hybrid DFT (HSE06) gives Sb substituting for Si in Cu2CdSiS4 (Pmn21) (1 in 4) an energy of substitution of 2.89 eV. DFT (PBEsol) gives a silicon-for-phosphorus substitution (Si_P) in Cd3 I3 P1 (#6) (1 of 4 replaced) an energy of substitution of 1.99 eV. DFT (PBEsol) predicts that a (100)-oriented stannite-type Cu₂HgSiTe₄ surface (film thickness 9.1 Å) has a VBM depth below vacuum of 4.83 eV. r²SCAN+rVV10 gives I substituting for S (site 1 of 4) in 6R-TaS2 (R3m) (2.78% I) (remark: doubtful: the cells may differ in a second way, such as a distortion that only some of them made, so their differences needn't come from the stated change) a density of states within about 0.4 eV of the Fermi energy of 0.435 states/eV per atom. DFT (r2SCAN) predicts that a (100)-oriented Cu1 Ni1 Rh1 Ta1 surface (#119) (film thickness 3.8 Å) has a density of states within about 0.2 eV of the Fermi energy of 0.885 states/eV per atom. DFT (PBEsol) gives the (100) surface of CeRuAsO (P4/nmm) (4.1 Å film) a net spin moment of 0.08 μB/atom. DFT (PBEsol) predicts that Al1 N1 Y3 (#221) has a V/N of 21.0 Å3/atom. hybrid DFT (HSE06) predicts that the (101) surface of Nb5Cr4Fe (P4/mmm) (12.0 Å film) has a theoretical bandgap of 0.00 eV. DFT (PBEsol) gives Ca2 N2 Rh1 (#139) a B_0 of 93 GPa. DFT (r2SCAN) gives Al1 Mo1 Ni2 (#123) a density of states within about 0.4 eV of the Fermi energy of 0.738 states/eV per atom. DFT (PBEsol) predicts that Hf3 Ni2 Zn1 (#123) has a density of states within about 0.4 eV of the Fermi energy of 0.916 states/eV per atom. DFT (PBEsol) gives Ag1 Au2 Ca1 Zn2 (#164) a formation energy per atom of -0.41 eV atom⁻¹.